Simulation summary

Calculations on InMe3 adsorbed on bare GaAs(110) (coverage 0.74 per nm², intact) with r2SCAN+rVV10 (remark: partly dissociated, with a bond stretched by over 18%; at best metastable, as a reacted form is lower in r2SCAN+rVV10) yield a surface preparation energy (distortion to the adsorption geometry) of 0.68 eV, a ΔE_def of the adsorbate of 2.48 eV, an interaction term of the adsorption energy, with adsorbate and surface in their deformed geometries of -4.68 eV and a nonlocal dispersion contribution to the adsorption energy of -0.39 eV.
With r2SCAN+rVV10, we obtain for AlMe2Cl adsorbed on chlorinated α-Al2O3(0001), with 5.1 terminal Cl and 5.1 bridging OH per nm² (intact molecule, surface coverage 0.73 nm^-2) a surface preparation energy (distortion to the adsorption geometry) of 1.36 eV, a ΔE_def of the adsorbate of 0.57 eV, an interaction term of the adsorption energy, with adsorbate and surface in their deformed geometries of -2.73 eV and a nonlocal dispersion contribution to the adsorption energy of -0.37 eV.
Calculations on SiCl4 adsorbed on bare 4H-SiC(11-20) (coverage 0.93 per nm², intact) with r2SCAN+rVV10 (remark: at best metastable, as a reacted form is lower in r2SCAN+rVV10) yield a surface preparation energy (distortion to the adsorption geometry) of 0.03 eV, a ΔE_def of the adsorbate of 0.04 eV, an interaction term of the adsorption energy, with adsorbate and surface in their deformed geometries of -0.72 eV, a nonlocal dispersion contribution to the adsorption energy of -0.39 eV, a zero-point vibrational energy difference upon adsorption of 0.02 eV and a highest-frequency harmonic mode of the adsorbate of 628 cm^-1.
Calculations on AlMe2(OiPr) adsorbed on bare Ta(110) (coverage 0.81 per nm², intact) with r2SCAN+rVV10 (remark: at best metastable, as a reacted form is lower in r2SCAN+rVV10) yield a surface preparation energy (distortion to the adsorption geometry) of 0.44 eV, a ΔE_def of the adsorbate of 1.58 eV, an interaction term of the adsorption energy, with adsorbate and surface in their deformed geometries of -5.00 eV and a nonlocal dispersion contribution to the adsorption energy of -0.63 eV.
Calculations on trisilylamine adsorbed on hydroxylated monoclinic ZrO2(-111), with 4.5 bridging OH per nm² (intact molecule, surface coverage 0.75 nm^-2) with r2SCAN+rVV10 yield a surface preparation energy (distortion to the adsorption geometry) of 1.02 eV, a ΔE_def of the adsorbate of 2.50 eV, an interaction term of the adsorption energy, with adsorbate and surface in their deformed geometries of -4.97 eV and a nonlocal dispersion contribution to the adsorption energy of -0.59 eV.
Calculations on RuO4 on unpassivated C54-TiSi2(001) (intact molecule, surface coverage 0.64 nm^-2) with r2SCAN+rVV10 (remark: partly dissociated, with a bond stretched by over 18%; the thin slab distorts; the surface is metastable, as it has a lower form; at best metastable, as a reacted form is lower in r2SCAN+rVV10; a bond of the surface opens) yield a surface preparation energy (distortion to the adsorption geometry) of 1.83 eV, a ΔE_def of the adsorbate of 10.76 eV, an interaction term of the adsorption energy, with adsorbate and surface in their deformed geometries of -23.09 eV, a nonlocal dispersion contribution to the adsorption energy of -0.44 eV, a zero-point vibrational energy difference upon adsorption of 0.01 eV and a highest-frequency harmonic mode of the adsorbate of 802 cm^-1.
With r2SCAN+rVV10, we obtain for pyridine adsorbed on TiN(111), with a full layer of O in the places of the next N, and H on one O in three (intact molecule, surface coverage 1.08 nm^-2) (remark: an idealized termination) a surface preparation energy (distortion to the adsorption geometry) of 0.12 eV, a ΔE_def of the adsorbate of 0.01 eV, an interaction term of the adsorption energy, with adsorbate and surface in their deformed geometries of -0.95 eV and a nonlocal dispersion contribution to the adsorption energy of -0.34 eV.
Calculations on BuOH adsorbed on Co(0001), with a full layer of H in fcc hollows (intact molecule, surface coverage 1.19 nm^-2) with r2SCAN+rVV10 yield a surface preparation energy (distortion to the adsorption geometry) of 0.01 eV, a ΔE_def of the adsorbate of 0.02 eV, an interaction term of the adsorption energy, with adsorbate and surface in their deformed geometries of -0.53 eV and a nonlocal dispersion contribution to the adsorption energy of -0.37 eV.
Calculations on benzotriazole adsorbed on bare anatase TiO2(101) (intact molecule, surface coverage 0.86 nm^-2) with r2SCAN+rVV10 yield a surface preparation energy (distortion to the adsorption geometry) of 0.27 eV, a ΔE_def of the adsorbate of 0.06 eV, an interaction term of the adsorption energy, with adsorbate and surface in their deformed geometries of -1.73 eV and a nonlocal dispersion contribution to the adsorption energy of -0.32 eV.
Calculations on SiCl2 adsorbate on the clean (111) surface of rhodium (intact molecule, surface coverage 1.01 nm^-2) with r2SCAN+rVV10 (remark: at best metastable, as a reacted form is lower in r2SCAN+rVV10) yield a surface preparation energy (distortion to the adsorption geometry) of 0.13 eV, a ΔE_def of the adsorbate of 0.06 eV, an interaction term of the adsorption energy, with adsorbate and surface in their deformed geometries of -4.16 eV, a nonlocal dispersion contribution to the adsorption energy of -0.42 eV, a zero-point vibrational energy difference upon adsorption of 0.04 eV and a highest-frequency harmonic mode of the adsorbate of 581 cm^-1.
With r2SCAN+rVV10, we obtain for MoO2Cl2 on the chlorinated monoclinic HfO2(-111) slab, terminal Cl at 2.3 nm⁻² and bridging Cl at 6.9 nm⁻² (intact molecule, surface coverage 0.76 nm^-2) a surface preparation energy (distortion to the adsorption geometry) of 0.02 eV, a ΔE_def of the adsorbate of 0.04 eV, an interaction term of the adsorption energy, with adsorbate and surface in their deformed geometries of -0.54 eV, a nonlocal dispersion contribution to the adsorption energy of -0.30 eV, a zero-point vibrational energy difference upon adsorption of 0.01 eV and a highest-frequency harmonic mode of the adsorbate of 1031 cm^-1.
With r2SCAN+rVV10, we obtain for SF6 adsorbed on bare β-Ga2O3(010) (coverage 0.73 per nm², intact) (remark: the surface is metastable, as it has a lower form) a surface preparation energy (distortion to the adsorption geometry) of 0.01 eV, a ΔE_def of the adsorbate of 0.04 eV, an interaction term of the adsorption energy, with adsorbate and surface in their deformed geometries of -0.52 eV and a nonlocal dispersion contribution to the adsorption energy of -0.27 eV.
Calculations on C2H4 adsorbed at the fluorinated (10-10) face of wurtzite ZnO, 11.9 F per square nanometre (intact molecule, surface coverage 0.75 nm^-2) with r2SCAN+rVV10 (remark: the surface is metastable, as it has a lower form; a bond of the surface opens) yield a surface preparation energy (distortion to the adsorption geometry) of 0.65 eV, a ΔE_def of the adsorbate of 0.02 eV, an interaction term of the adsorption energy, with adsorbate and surface in their deformed geometries of -1.33 eV, a nonlocal dispersion contribution to the adsorption energy of -0.11 eV, a zero-point vibrational energy difference upon adsorption of 0.07 eV and a highest-frequency harmonic mode of the adsorbate of 3224 cm^-1.
Calculations on Si(nPr)Cl3 adsorbed on α-cristobalite SiO2(101) with 2.4 OSiMe3 and 2.4 OH per nm² (intact molecule, surface coverage 0.61 nm^-2) with r2SCAN+rVV10 (remark: one of several forms of this termination) yield a surface preparation energy (distortion to the adsorption geometry) of 0.05 eV, a ΔE_def of the adsorbate of 0.01 eV, an interaction term of the adsorption energy, with adsorbate and surface in their deformed geometries of -0.63 eV and a nonlocal dispersion contribution to the adsorption energy of -0.48 eV.
With r2SCAN+rVV10, we obtain for CF adsorbed on bare Ge(100), with buckled dimers (p(2×2)) (coverage 0.78 per nm², intact) (remark: at best metastable, as a reacted form is lower in r2SCAN+rVV10) a surface preparation energy (distortion to the adsorption geometry) of 1.36 eV, a ΔE_def of the adsorbate of 0.12 eV, an interaction term of the adsorption energy, with adsorbate and surface in their deformed geometries of -4.13 eV, a nonlocal dispersion contribution to the adsorption energy of -0.15 eV, a zero-point vibrational energy difference upon adsorption of 0.08 eV and a highest-frequency harmonic mode of the adsorbate of 1024 cm^-1.
Calculations on AlMe3 adsorbed on β-Si3N4(0001) with 6.0 NH2 and 6.0 NH per nm² (intact molecule, surface coverage 0.67 nm^-2) with r2SCAN+rVV10 yield a surface preparation energy (distortion to the adsorption geometry) of 0.38 eV, a ΔE_def of the adsorbate of 0.42 eV, an interaction term of the adsorption energy, with adsorbate and surface in their deformed geometries of -2.28 eV and a nonlocal dispersion contribution to the adsorption energy of -0.31 eV.
Calculations on adsorbed HfCl4 on Si(111):CH3 with every surface Si site bearing one CH3 (intact molecule, surface coverage 0.87 nm^-2) with r2SCAN+rVV10 yield a surface preparation energy (distortion to the adsorption geometry) of 0.00 eV, a ΔE_def of the adsorbate of 0.01 eV, an interaction term of the adsorption energy, with adsorbate and surface in their deformed geometries of -0.40 eV, a nonlocal dispersion contribution to the adsorption energy of -0.27 eV, a zero-point vibrational energy difference upon adsorption of 0.01 eV and a highest-frequency harmonic mode of the adsorbate of 397 cm^-1.
Calculations on acetylacetone (enol) adsorbed on bare Ti(0001) (intact molecule, surface coverage 0.84 nm^-2) with r2SCAN+rVV10 (remark: the slab's magnetism is unchecked; the slab's magnetism is probably much exaggerated; at best metastable, as a reacted form is lower in r2SCAN+rVV10) yield a surface preparation energy (distortion to the adsorption geometry) of 0.52 eV, a ΔE_def of the adsorbate of 5.72 eV, an interaction term of the adsorption energy, with adsorbate and surface in their deformed geometries of -10.60 eV and a nonlocal dispersion contribution to the adsorption energy of -0.65 eV.
Calculations on AlCl3 adsorbed on hydroxylated hexagonal La2O3(0001), with 10.0 OH per nm² (coverage 0.83 per nm², intact) with r2SCAN+rVV10 (remark: partly dissociated, with a bond stretched by over 18%; one of several forms of this termination; the surface is metastable, as it has a lower form; a bond of the surface opens) yield a surface preparation energy (distortion to the adsorption geometry) of 3.13 eV, a ΔE_def of the adsorbate of 3.68 eV, an interaction term of the adsorption energy, with adsorbate and surface in their deformed geometries of -10.87 eV, a nonlocal dispersion contribution to the adsorption energy of -0.47 eV, a zero-point vibrational energy difference upon adsorption of 0.03 eV and a highest-frequency harmonic mode of the adsorbate of 630 cm^-1.
Calculations on tBuNH2 adsorbed on a free monolayer of MoS2 (intact molecule, surface coverage 0.72 nm^-2) with r2SCAN+rVV10 yield a surface preparation energy (distortion to the adsorption geometry) of 0.00 eV, a ΔE_def of the adsorbate of 0.00 eV, an interaction term of the adsorption energy, with adsorbate and surface in their deformed geometries of -0.38 eV and a nonlocal dispersion contribution to the adsorption energy of -0.27 eV.
Calculations on CoCp(CO)2 adsorbed on bare W(110) (intact molecule, surface coverage 0.88 nm^-2) with r2SCAN+rVV10 (remark: at best metastable, as a reacted form is lower in r2SCAN+rVV10) yield a surface preparation energy (distortion to the adsorption geometry) of 0.52 eV, a ΔE_def of the adsorbate of 5.31 eV, an interaction term of the adsorption energy, with adsorbate and surface in their deformed geometries of -10.52 eV and a nonlocal dispersion contribution to the adsorption energy of -0.91 eV.
With r2SCAN+rVV10, we obtain for NF3 adsorbed on bare Mo(110) (coverage 0.89 per nm², intact) (remark: at best metastable, as a reacted form is lower in r2SCAN+rVV10) a surface preparation energy (distortion to the adsorption geometry) of 0.05 eV, a ΔE_def of the adsorbate of 0.02 eV, an interaction term of the adsorption energy, with adsorbate and surface in their deformed geometries of -0.57 eV, a nonlocal dispersion contribution to the adsorption energy of -0.24 eV, a zero-point vibrational energy difference upon adsorption of -0.01 eV and a highest-frequency harmonic mode of the adsorbate of 764 cm^-1.
Calculations on AsMe3 adsorbed on bare Cu(111) (intact molecule, surface coverage 1.14 nm^-2) with r2SCAN+rVV10 yield a surface preparation energy (distortion to the adsorption geometry) of 0.03 eV, a ΔE_def of the adsorbate of 0.07 eV, an interaction term of the adsorption energy, with adsorbate and surface in their deformed geometries of -1.56 eV and a nonlocal dispersion contribution to the adsorption energy of -0.45 eV.
Calculations on H2O adsorbate on the clean (110) surface of niobium (intact molecule, surface coverage 0.81 nm^-2) with r2SCAN+rVV10 (remark: at best metastable, as a reacted form is lower in r2SCAN+rVV10) yield a surface preparation energy (distortion to the adsorption geometry) of 0.08 eV, a ΔE_def of the adsorbate of 0.04 eV, an interaction term of the adsorption energy, with adsorbate and surface in their deformed geometries of -0.97 eV, a nonlocal dispersion contribution to the adsorption energy of -0.15 eV, a zero-point vibrational energy difference upon adsorption of 0.07 eV and a highest-frequency harmonic mode of the adsorbate of 3692 cm^-1.